Within DFT-r2SCAN, the (100) surface of BaFe2Se4 in I4/m (11.5 Å film) is found to have a DOS within ~0.2 eV of EF of 0.347 states/eV per atom, a spin polarization around the Fermi energy of 74.10 % and a largest single-site spin moment (m_max) of 3.013 μ_B.
WTi2Si2C5 in #160 was studied in HSE12s, where its DOS within ~0.4 eV of EF equals 0.227 states/eV per atom.
Au2PdSn in #119 was studied in DFT-r2SCAN, where its a-axis lattice constant equals 4.146 Å, its lattice parameter c equals 8.307 Å, its mass density equals 14.40 g/cm3, its average distance from each atom to its closest neighbor equals 2.931 Å and its minimum nearest-neighbour distance equals 2.931 Å.
The (10-10) face of Ti2Pt3Cu3 in #155 (thickness t = 10.1 Å) was studied in HSE12s (remark: doubtful: it includes the strain energy of another functional's geometry), where its specific surface energy equals 2.0 J/m².